Si4SOSe6 (Cm) was studied in rVV10, where its conduction-band effective mass equals 0.76 m_0.
Tl2Pb2Se3 (C2/m) was studied in r2SCAN+SOC, where its conduction-band effective mass equals 0.20 m_0.
InAl2As2Sb (I-4m2) was studied in DFT (PBEsol), where its conduction-band effective mass equals 0.07 m_0.
A sheet of Th2S2SeH2 (R-3m) (2 layers) was studied in rVV10, where its conduction-band effective mass equals 0.68 m_0.
SrAlGaS4 (I222) was studied in r2SCAN meta-GGA (remark: doubtful), where its conduction-band effective mass equals 0.54 m_0.
Ac4Cu4O4SeS3 (I4mm) was studied in r2SCAN meta-GGA, where its conduction-band effective mass equals 0.36 m_0.
A sheet of Sr2ZnO2I2 (I4/mmm) (3 layers) was studied in r2SCAN+D3(BJ), where its conduction-band effective mass equals 0.37 m_0.
LiPoO2Br (P2_1/m) was studied in r2SCAN+rVV10, where its conduction-band effective mass equals 1.11 m_0.
Within HSE06 hybrid DFT, BeZn2SeTe2 (P3m1) is found to have a conduction-band effective mass of 0.16 m_0.
Within r2SCAN+D3(BJ), a two-dimensional (2D) nanosheet of LiScI4 (C2/m) (1 layer) (remark: doubtful) is found to have a conduction-band effective mass of 0.85 m_0.
Bi6Se2S4Te3 (Cm) was studied in GAM, where its conduction-band effective mass equals 0.18 m_0.
Zn4SiGe3O12 (Cm) was studied in DFT (PBEsol), where its conduction-band effective mass equals 0.34 m_0.
Within r2SCAN meta-GGA, Ba5Ta2Nb2O15 (P3m1) is found to have a conduction-band effective mass of 1.03 m_0.
Within HISS, Sr2AlGeP (P2_1/m) is found to have a conduction-band effective mass of 0.47 m_0.
Within rev-vdW-DF2, Nb2Sn3S10 (C2/m) is found to have a conduction-band effective mass of 0.56 m_0.
CsRbPdH4 (I-4m2) was studied in SCAN, where its conduction-band effective mass equals 0.65 m_0.